First-principles data

orthorhombic CuAsTe₂ [Pnma] by r2SCAN+rVV10 → density 6.15 g/cm³, cohesive energy 3.05 eV/atom
rhombohedral sodium ferrite (NaFeO₂) [R3̄m], temperature: 300, mass of: Na, mass: 107.9 by Boltzmann equation in PET-OMat, on a structure that the potential relaxed and DFT didn't, with Na's mass set to 107.9 → mean lattice thermal conductivity at 300 K by the Boltzmann equation in a learned potential, with one element's mass changed 8.97 W/(m K), lattice thermal conductivity in its best direction at 300 K by the Boltzmann equation in a learned potential, with one element's mass changed 9.75 W/(m K), lattice thermal conductivity in its worst direction at 300 K by the Boltzmann equation in a learned potential, with one element's mass changed 7.40 W/(m K), ratio of the best direction's lattice thermal conductivity to the worst's at 300 K by the Boltzmann equation in a learned potential, with one element's mass changed 1.32, mean lattice thermal conductivity with one isotope of each element at 300 K by the Boltzmann equation in a learned potential, with one element's mass changed 8.98 W/(m K), mean width of the phonons, as a share of their frequency, at 300 K by the Boltzmann equation in a learned potential, with one element's mass changed 2.51 %
Fe2VF6 [P42/mnm], temperature: 300, grain: 50 by r2SCAN+U → share of the heat-carrying phonons' scattering that is by four-phonon collisions at 300 K by the Boltzmann equation in r2SCAN+U 12.1 %, free path beyond which half of the heat is carried at 300 K by the Boltzmann equation in r2SCAN+U 22.5 nm, share of the lattice thermal conductivity in r2SCAN+U at 300 K that is left in grains of 50 nm 64 %
tetragonal Tl₂BaSnTe₄ [P4̄2₁c], temperature: 300 by Boltzmann equation in r2SCAN+rVV10 → mean lattice thermal conductivity in r2SCAN with dispersion forces at 300 K 0.27 W/(m K), lattice thermal conductivity in its worst direction at 300 K by the Boltzmann equation in r2SCAN 0.24 W/(m K), ratio of the best direction's lattice thermal conductivity to the worst's at 300 K by the Boltzmann equation in r2SCAN 1.23, mean width of the phonons, as a share of their frequency, at 300 K by the Boltzmann equation in r2SCAN 4.92 %, share of the lattice thermal conductivity that is tunnelling between modes at 300 K by the Boltzmann equation in r2SCAN 34.44 %
hexagonal CoNiCu₂ [P6̄m2], double counting: fixed, bands: pbesol, kelvin: 600 by PBEsol+DMFT at 600 K with a fixed double counting (remark: sensitive to the assumed scattering) → paramagnet's power factor at 600 K by DMFT 21.1 μW/(cm K²)
Hf3B3N [R-3m], (0001) surface by r²SCAN → work function 4.70 eV
MgPd4Al3 [I4/mmm] by r²SCAN → bulk modulus 151 GPa
orthorhombic yttrium nickelate by r²SCAN → magnetic moment 0.20 μB per atom
Hg2TlBi2 [I4/mmm] by r2SCAN+rVV10 → plasma frequency along a 6.94 eV, plasma frequency along b 6.94 eV, plasma frequency along c 3.83 eV, highest plasma frequency of any direction 6.94 eV
columbite-type magnesium metavanadate by r²SCAN → lattice thermal conductivity in its best direction at 300 K by the Boltzmann equation in r2SCAN 7.07 W/(m K)
orthorhombic MgBeSiO₄ [Pnma] by DD-r2SCANH → computed band gap 8.86 eV
cubic Cd₃Ge₃Mo₂O₁₂ [Ia3̄d] by r2SCAN+U → formation energy -1.81 eV per atom
monoclinic Li₂VO₃ [C2/m] by r2SCAN+U → computed band gap 1.47 eV
γ-indium sesquiselenide [P6₁] by HSE06 with spin-orbit coupling where it matters, at 300 K → density-of-states mass of the electrons in HSE06 0.16 mₑ
Ti5VC3N3 [C2/m] by r²SCAN (remark: the magnetic order is undecided) → magnetic moment 0.00 μB per atom
rock-salt scandium monoselenide [Fm3̄m], spin-orbit: if heavy by isotropic Eliashberg theory in r2SCAN → superconducting temperature by isotropic Eliashberg theory in r2SCAN, with any correction for spin-orbit coupling 10.1 K
Nb2Ni [I4/mcm], (321) surface, no spin by r²SCAN → work function 4.12 eV
rhombohedral CaAl₃NOF₁₂ [R3m] by HSE06 → computed band gap 3.90 eV
rhombohedral Bi₃Po₂Te₂ [R3̄m] by r2SCAN+D4 → magnetic moment 0.00 μB per atom
tetragonal ordered Hg₀.₅Cd₀.₅Te [I4̄2d], temperature: 300 by Boltzmann equation in r2SCAN → mean lattice thermal conductivity in r2SCAN at 300 K 0.86 W/(m K), lattice thermal conductivity in its worst direction at 300 K by the Boltzmann equation in r2SCAN 0.83 W/(m K), ratio of the best direction's lattice thermal conductivity to the worst's at 300 K by the Boltzmann equation in r2SCAN 1.10, mean width of the phonons, as a share of their frequency, at 300 K by the Boltzmann equation in r2SCAN 6.04 %, share of the lattice thermal conductivity that is tunnelling between modes at 300 K by the Boltzmann equation in r2SCAN 10.73 %
trigonal V₂Mo [P3̄m1], (123̄1) face by r²SCAN → surface energy 3.10 J/m²
cubic Ac₃Au₃Sb₄ [I4̄3d] by r2SCAN, at 300 K with vibrations → volume at 300 K with vibrations by r2SCAN 28.93 Å³ per atom
Mg3GaN [Pm-3m], (221) surface by PBEsol → surface energy 1.10 J/m²
cubic RbMnN₂ [Fd3̄m] by r2SCAN with the coupling to phonons → Sommerfeld coefficient γ in r2SCAN, with any correction for spin-orbit coupling 7.24 mJ/(mol K²)
cubic magnesium monosulfide (MgS) [F4̄3m], temperature: 300, grain: 20 by Boltzmann equation in PET-MAD, on a structure that the potential relaxed and DFT didn't → mean lattice thermal conductivity in grains of 20 nm at 300 K by the Boltzmann equation in a learned potential 10.73 W/(m K)
Nd2PdSi3 [P6/mmm] by r²SCAN → shear modulus 67 GPa, Young's modulus 166 GPa
chalcopyrite In₀.₅Ga₀.₅P [I4̄2d], (102) face by r2SCAN+rVV10 → surface energy 0.93 J/m²
orthorhombic EuPdIn₂ [Cmcm] by r²SCAN → magnetic moment 1.77 μB per atom
tetragonal GdYH₂O₂ [P4̄m2] by r²SCAN → volume 12.6 Å³ per atom
trigonal MoRe₃B₄ [P3̄m1] by r²SCAN → density 13.63 g/cm³, energy above competing phases 93 meV/atom, cohesive energy 6.94 eV/atom, states at Fermi level 0.38 per eV per atom
orthorhombic AgTaTeO₆ [Imma] by r²SCAN → shear modulus 86 GPa, Young's modulus 214 GPa
V2S5 [Fdd2] by time-dependent r2SCAN → main peak of electron energy loss by TDDFT 19.7 eV